Simulation summary

We ran r2SCAN+rVV10 on the reaction O-Mn(C5H5)* + H2 → O-MnH* + CpH (co-reactant's ligand exchange; following O-H* + MnCp2 → O-Mn(C5H5)* + CpH; the grafted Mn is bonded to one O and one OH of the surface) on hydroxylated (101) surface of α-cristobalite SiO2, 4.9 OH nm⁻², all single silanols (slab model with a 1.63 nm² lateral cell) (remark: a second program differs on some of this step's energies; the reference surface isn't in its lowest form; the reference surface relaxed to a lower form) and found that its length of the new Mn-H bond in the product is 1.68 Å.